orthorhombic ZnV5C2 (space group #71) / PET-OMat-S (machine-learned potential) / E_f -0.33 eV atom⁻¹
monoclinic VTiHf2O8 (space group #12) / PET-OMat-S (machine-learned potential) / lowest ω_opt(Γ) (< 0 if imaginary) -76.91 cm⁻¹